Calculated properties

Task: estimate the ωB97M-V//ωB97X-D3(BJ) result for the gas-phase dissociative electron attachment e⁻ + Zr(NHtBu)(OMe)3 → Zr(OMe)3 + NHtBu⁻ (remark: not checked against measurements).
Answer: thermochemical threshold energy at 0 K 3.28 eV

Task: estimate the ωB97M-V//ωB97X-D3(BJ) result for the gas-phase dissociative ionization e⁻ + Hf(EtCp)(NMe2)2 → Hf(EtCp)(NMe2) + NMe2⁺ (rearranged) + 2 e⁻ (remark: not checked against measurements; spin-contaminated).
Answer: thermochemical threshold energy at 0 K 9.67 eV

Task: estimate the CCSD(T)//ωB97X-D3(BJ) result for the gas-phase dissociative ionization e⁻ + ScCl2(OtBu) → ScCl(OtBu) + Cl⁺ + 2 e⁻ (remark: not checked against measurements).
Answer: thermochemical threshold energy at 0 K 18.22 eV

Task: estimate the B2GP-PLYP-D3(BJ)//ωB97X-D3(BJ) result for the gas-phase dissociative ionization e⁻ + NbF5(PMe3) → NbF5 + PMe3⁺ + 2 e⁻ (remark: not checked against measurements).
Answer: thermochemical threshold energy at 0 K 8.94 eV

Q: What does B2GP-PLYP-D3(BJ)//ωB97X-D3(BJ) give for the gas-phase ion-pair formation e⁻ + HfMe(NMe2) → HfMe⁻ + NMe2⁺ (rearranged) + e⁻ (remark: not checked against measurements; the spin-orbit correction may lower a closed shell slightly too much)?
A: The thermochemical threshold energy at 0 K is 9.82 eV.

Task: estimate the PBE0-D3(BJ)//ωB97X-D3(BJ) result for the gas-phase dissociative ionization e⁻ + SbH2(OtBu) → SbH(OtBu) + H⁺ + 2 e⁻ (remark: not checked against measurements).
Answer: thermochemical threshold energy at 0 K 16.24 eV

Task: estimate the PBE0-D3(BJ)//ωB97X-D3(BJ) result for the gas-phase dissociative ionization e⁻ + La(NMe2)3 → La(NMe2)2⁺ + NMe2 + 2 e⁻ (remark: not checked against measurements).
Answer: thermochemical threshold energy at 0 K 7.87 eV

Q: What does ωB97M-V//ωB97X-D3(BJ) give for the gas-phase dissociative electron attachment e⁻ + MoO2Cl2(thf) → MoOCl2(thf) + O⁻ (thf: tetrahydrofuran) (remark: not checked against measurements; a ground state's spin is unsure)?
A: The thermochemical threshold energy at 0 K is 3.80 eV.

Q: What does ωB97M-V//ωB97X-D3(BJ) give for the gas-phase dissociative electron attachment e⁻ + Hf(SiCl3)(NMe2)3 → Hf(SiCl3)(NMe2)2⁻ + NMe2 (remark: not checked against measurements; a ground state's spin is unsure)?
A: The thermochemical threshold energy at 0 K is 3.49 eV.

Task: estimate the ωB97M-V//ωB97X-D3(BJ) result for the gas-phase ion-pair formation e⁻ + SbCl2(NEtMe) → SbCl(NEtMe)⁺ + Cl⁻ + e⁻ (remark: not checked against measurements).
Answer: thermochemical threshold energy at 0 K 6.66 eV

Q: What does CCSD(T)//ωB97X-D3(BJ) give for the gas-phase dissociative ionization e⁻ + In(SiMe3)Cl2 → In(SiMe3)Cl + Cl⁺ + 2 e⁻ (remark: not checked against measurements)?
A: The thermochemical threshold energy at 0 K is 16.85 eV.

Task: estimate the CCSD(T)//ωB97X-D3(BJ) result for the gas-phase ion-pair formation e⁻ + Ta(NEt)I3 → TaI3⁻ + NEt⁺ (rearranged) + e⁻ (remark: not checked against measurements).
Answer: thermochemical threshold energy at 0 K 11.49 eV

Q: What does PBE0-D3(BJ)//ωB97X-D3(BJ) give for the gas-phase dissociative ionization e⁻ + AsH(NEt2)2 → AsH(NEt2)⁺ + NEt2 + 2 e⁻ (remark: not checked against measurements)?
A: The thermochemical threshold energy at 0 K is 8.71 eV.

Task: estimate the B2GP-PLYP-D3(BJ)//ωB97X-D3(BJ) result for the gas-phase dissociative electron attachment e⁻ + CoCp(CO)(CNMe) → CoCp(CO)⁻ + CNMe (CNMe: methyl isocyanide) (remark: not checked against measurements; the double hybrid and the other functionals disagree).
Answer: thermochemical threshold energy at 0 K 2.14 eV

Q: What does CCSD(T)//ωB97X-D3(BJ) give for the ZrCl2(NSi2H6) + Cl⁺ + 2e⁻ channel in the electron ionization of gas-phase ZrCl3(NSi2H6) (remark: not checked against measurements)?
A: The thermochemical threshold energy at 0 K is 17.90 eV.

Q: What does B2GP-PLYP-D3(BJ)//ωB97X-D3(BJ) give for the gas-phase dissociative electron attachment e⁻ + P(NEt2)2(OH) → P(NEt2)(OH)⁻ + NEt2 (remark: not checked against measurements)?
A: The thermochemical threshold energy at 0 K is 2.53 eV.